Within r²SCAN ΔSCF on r²SCAN+rVV10 geometries, a Cl atom (in Cl2S, which has no bond to the surface; bonded to S; one of 2 alike) of reacted SOCl2 (split into Cl2S (with no bond to the surface) and O (on Si)) on Cl/Si(100)-(2×1) (1 ML, one Cl per dimer atom) (adsorbed at an areal density of 0.85/nm²) (remark: not checked against measurements; other products may be lower) is found to have a Cl 2p3/2 BE shift, initial-state part (reference: Cl bonded to S in gas-phase SOCl2) of 0.05 eV.